r2SCAN+rVV10//rev-vdW-DF2 predicts that the reaction CHCCH* + O* → CHCC* + OH* on Mo(111) (remark: not checked against measurements) has a reaction energy with each species adsorbed separately of 0.26 eV. r2SCAN+rVV10//rev-vdW-DF2 predicts that Ru(C₂H₄)* → Ru* + C₂H₄* on the Ru(0001) surface (remark: this method puts whole depositions too far uphill) has a reaction energy with each species adsorbed separately of 0.00 eV.